First-principles data

single Pb atom on free-standing monolayer 1H-MoS2 with a V_MoS6 vacancy complex (one Mo and its six S neighbours missing) by r2SCAN+rVV10 (remark: this method missed its lab check; the empty opening is metastable) → Eb at the lowest-energy site, relative to the free atom (positive = bound) 6.85 eV, lowest-energy-site energy with respect to bulk lead -3.75 eV, lowest-energy-site energy with respect to an adatom on the pristine monolayer -5.74 eV
single Cs atom on unsupported 1H-phase MoS2 monolayer with one Mo atom removed by rev-vdW-DF2 on r2SCAN+rVV10 geometries (remark: the same calculation in r2SCAN+rVV10 missed its lab check) → Eb at the lowest-energy site, relative to the free atom (positive = bound) 3.38 eV, ETS (through-sheet penetration, free atom = 0) 2.03 eV, lowest-energy-site energy with respect to an adatom on the pristine monolayer -1.54 eV, ΔETS for passing through the sheet (ref. adatom on pristine sheet) 3.88 eV
Cr adatom on a free-standing 1H-MoS2 monolayer containing a single top-layer S vacancy by r2SCAN+rVV10 (remark: this method missed its lab check) → Eb at the lowest-energy site, relative to the free atom (positive = bound) 2.93 eV, ETS (through-sheet penetration, free atom = 0) 0.85 eV, lowest-energy-site energy with respect to bulk chromium 0.82 eV, transition-state energy for passing through the sheet, relative to bulk Cr 4.60 eV, lowest-energy-site energy with respect to an adatom on the pristine monolayer -1.56 eV, ΔETS for passing through the sheet (ref. adatom on pristine sheet) 2.23 eV
Mo adatom on a free-standing 1T-HfS2 monolayer containing a single top-layer S vacancy by RPBE on r2SCAN+rVV10 geometries (remark: the same calculation in r2SCAN+rVV10 missed its lab check) → Eb at the lowest-energy site, relative to the free atom (positive = bound) 3.35 eV, ETS (through-sheet penetration, free atom = 0) -0.85 eV, lowest-energy-site energy with respect to an adatom on the pristine monolayer -0.26 eV, ΔETS for passing through the sheet (ref. adatom on pristine sheet) 2.25 eV
Cu (Fm-3m), C-F pair (interstitial C and F on Cu's site), 108-site supercell, 3.44 Å apart, sharing no host neighbours, C beside 6 Cu by r²SCAN (remark: not checked against measurements) → binding energy Eb (positive values indicate an attractive interaction) 0.240 eV
single Ga atom on S-deficient freestanding monolayer GaS, one S atom removed from the top surface by rev-vdW-DF2 on r2SCAN+rVV10 geometries (remark: the same calculation in r2SCAN+rVV10 missed its lab check; may not be converged) → Eb at the lowest-energy site, relative to the free atom (positive = bound) 1.45 eV, ETS (through-sheet penetration, free atom = 0) 0.64 eV, lowest-energy-site energy with respect to an adatom on the pristine monolayer -0.52 eV, ΔETS for passing through the sheet (ref. adatom on pristine sheet) 1.57 eV
Al (Fm-3m, no. 225), Ti_Al–S_Al pair (with S off-center), 108-site supercell, 4.29 Å apart, on lattice sites 3.99 Å apart, sharing no host neighbours, S beside 3 Al by r²SCAN (remark: this method missed its lab check on indium's pairs in Cu and Ag; may include binding to the vacancy beside S; the interaction reaches far, so further shells and periodic images may matter) → binding energy Eb (positive values indicate an attractive interaction) 0.226 eV
Ca on free-standing graphene with a 21.8° tilt GB (5-7 defects) by RPBE on r2SCAN+rVV10 geometries (remark: the same calculation in r2SCAN+rVV10 missed its lab check) → Eb at the lowest-energy site, relative to the free atom (positive = bound) 1.14 eV, ETS (through-sheet penetration, free atom = 0) 7.92 eV, lowest-energy-site energy with respect to an adatom on the pristine monolayer -0.78 eV, ΔETS for passing through the sheet (ref. adatom on pristine sheet) 8.27 eV
single Hf atom on freestanding 1H-WS2 monolayer with an S divacancy formed by removing the top and bottom S atoms of one column by RPBE on r2SCAN+rVV10 geometries (remark: the same calculation in r2SCAN+rVV10 missed its lab check) → Eb at the lowest-energy site, relative to the free atom (positive = bound) 4.72 eV, ETS (through-sheet penetration, free atom = 0) 0.78 eV, lowest-energy-site energy with respect to an adatom on the pristine monolayer -3.39 eV, ΔETS for passing through the sheet (ref. adatom on pristine sheet) 2.11 eV
single Cs atom on freestanding pristine monolayer 1H-TaS2 by RPBE on rev-vdW-DF2 geometries (remark: the same calculation in r2SCAN+rVV10 missed its lab check) → Eb at the lowest-energy site, relative to the free atom (positive = bound) 3.13 eV, ETS (through-sheet penetration, free atom = 0) 9.81 eV
one Rh atom on free-standing graphene with a six-atom hole (one ring) whose 6 rim atoms each carry one H by r2SCAN+rVV10 (remark: this method missed its lab check) → Eb at the lowest-energy site, relative to the free atom (positive = bound) 2.07 eV, ETS (through-sheet penetration, free atom = 0) -1.25 eV, lowest-energy-site energy with respect to bulk rhodium 3.72 eV, transition-state energy for passing through the sheet, relative to bulk Rh 4.54 eV, lowest-energy-site energy with respect to an adatom on the pristine monolayer -0.68 eV, ΔETS for passing through the sheet (ref. adatom on pristine sheet) 0.14 eV
1T-SnS2 monolayer, free-standing, with adjacent upper-face and lower-face S vacancies at minimum separation and one Ta atom by rev-vdW-DF2 on r2SCAN+rVV10 geometries (remark: the same calculation in r2SCAN+rVV10 missed its lab check; a lower state that displaces an atom of the sheet isn't counted) → Eb at the lowest-energy site, relative to the free atom (positive = bound) 7.73 eV, lowest-energy-site energy with respect to an adatom on the pristine monolayer -0.31 eV
one Y atom on free-standing graphene with a 21.8° tilt boundary of pentagons and heptagons by RPBE on r2SCAN+rVV10 geometries (remark: the same calculation in r2SCAN+rVV10 missed its lab check) → Eb at the lowest-energy site, relative to the free atom (positive = bound) 2.07 eV, ETS (through-sheet penetration, free atom = 0) 4.02 eV, lowest-energy-site energy with respect to an adatom on the pristine monolayer -1.12 eV, ΔETS for passing through the sheet (ref. adatom on pristine sheet) 4.97 eV
Zn adatom on free-standing monovacancy graphene (one C atom missing) by HSE06+rVV10 on r2SCAN+rVV10 geometries (remark: the same calculation in r2SCAN+rVV10 missed its lab check) → Eb at the lowest-energy site, relative to the free atom (positive = bound) 1.45 eV, ETS (through-sheet penetration, free atom = 0) 0.23 eV, lowest-energy-site energy with respect to an adatom on the pristine monolayer -1.30 eV, ΔETS for passing through the sheet (ref. adatom on pristine sheet) 0.38 eV
one Fe atom on free-standing graphene with a divacancy whose 4 rim atoms each carry one H by HSE06+rVV10 on r2SCAN+rVV10 geometries (remark: the same calculation in r2SCAN+rVV10 missed its lab check) → Eb at the lowest-energy site, relative to the free atom (positive = bound) 0.54 eV, ETS (through-sheet penetration, free atom = 0) 0.18 eV, lowest-energy-site energy with respect to an adatom on the pristine monolayer -0.40 eV, ΔETS for passing through the sheet (ref. adatom on pristine sheet) 0.32 eV
single V atom on freestanding 1H-MoS2 monolayer with an S divacancy formed by removing the top and bottom S atoms of one column by RPBE on r2SCAN+rVV10 geometries (remark: the same calculation in r2SCAN+rVV10 missed its lab check) → Eb at the lowest-energy site, relative to the free atom (positive = bound) 3.37 eV, ETS (through-sheet penetration, free atom = 0) -0.71 eV, lowest-energy-site energy with respect to an adatom on the pristine monolayer -1.35 eV, ΔETS for passing through the sheet (ref. adatom on pristine sheet) 1.31 eV
single Na atom on Se-deficient freestanding monolayer InSe, one Se atom removed from the top surface by RPBE on r2SCAN+rVV10 geometries (remark: the same calculation in r2SCAN+rVV10 missed its lab check) → Eb at the lowest-energy site, relative to the free atom (positive = bound) 1.61 eV, ETS (through-sheet penetration, free atom = 0) 0.74 eV, lowest-energy-site energy with respect to an adatom on the pristine monolayer -0.62 eV, ΔETS for passing through the sheet (ref. adatom on pristine sheet) 1.73 eV
one Sn atom on suspended graphene with a V2 defect whose 4 dangling-bond atoms are exchanged alternately for N and O by RPBE on r2SCAN+rVV10 geometries (remark: the same calculation in r2SCAN+rVV10 missed its lab check) → Eb at the lowest-energy site, relative to the free atom (positive = bound) 1.60 eV, ETS (through-sheet penetration, free atom = 0) 0.52 eV, lowest-energy-site energy with respect to an adatom on the pristine monolayer -1.62 eV, ΔETS for passing through the sheet (ref. adatom on pristine sheet) 0.50 eV
one Pb atom on free-standing nanoporous graphene with a pore made by removing one carbon hexagon, its 6 rim atoms replaced by O by r2SCAN+rVV10 (remark: this method missed its lab check) → Eb at the lowest-energy site, relative to the free atom (positive = bound) 0.92 eV, lowest-energy-site energy with respect to bulk lead 2.18 eV, lowest-energy-site energy with respect to an adatom on the pristine monolayer -0.45 eV
Na adatom on free-standing tetravacancy graphene (missing one C and its 3 nearest neighbours) by RPBE on r2SCAN+rVV10 geometries (remark: the same calculation in r2SCAN+rVV10 missed its lab check) → Eb at the lowest-energy site, relative to the free atom (positive = bound) 2.06 eV, ETS (through-sheet penetration, free atom = 0) -1.02 eV, lowest-energy-site energy with respect to an adatom on the pristine monolayer -1.62 eV, ΔETS for passing through the sheet (ref. adatom on pristine sheet) -0.58 eV
Sb on free-standing graphene with an O_4 divacancy (O substituting rim carbons) by HSE06+rVV10 on r2SCAN+rVV10 geometries (remark: the same calculation in r2SCAN+rVV10 missed its lab check) → Eb at the lowest-energy site, relative to the free atom (positive = bound) 0.20 eV, ETS (through-sheet penetration, free atom = 0) 1.53 eV, lowest-energy-site energy with respect to an adatom on the pristine monolayer 0.00 eV, ΔETS for passing through the sheet (ref. adatom on pristine sheet) 1.72 eV
single Re atom on free-standing graphene with a six-atom vacancy (one ring removed) whose 6 edge atoms are each terminated by one F by r2SCAN+rVV10 (remark: this method missed its lab check; a second code binds it more weakly; a lower state that displaces an atom of the sheet isn't counted) → Eb at the lowest-energy site, relative to the free atom (positive = bound) 0.87 eV
one vanadium atom on an unsupported, defect-free hexagonal bilayer of SiO2 by r2SCAN+rVV10 (remark: this method missed its lab check) → Eb at the lowest-energy site, relative to the free atom (positive = bound) 0.34 eV, ETS (through-sheet penetration, free atom = 0) 0.09 eV, lowest-energy-site energy with respect to bulk vanadium 4.57 eV, transition-state energy for passing through the sheet, relative to bulk V 5.00 eV
free-standing pristine h-BN monolayer with one Hf adatom by HSE06+rVV10 on r2SCAN+rVV10 geometries (remark: the same calculation in r2SCAN+rVV10 missed its lab check) → Eb at the lowest-energy site, relative to the free atom (positive = bound) 0.78 eV, ETS (through-sheet penetration, free atom = 0) 3.28 eV